Simulation summary

γ-MgH2, input symmetry: Pca21, No. 29
functional: WC
remark: doubtful: it includes the strain energy of another functional's geometry
energy per atom referenced to the Pbcn structure: -0.010 meV per atom

quartz-type GeO2
functional: RPBE
remark: doubtful: it includes the strain energy of another functional's geometry
energy per atom referenced to the Pbcn structure: -84.19 meV per atom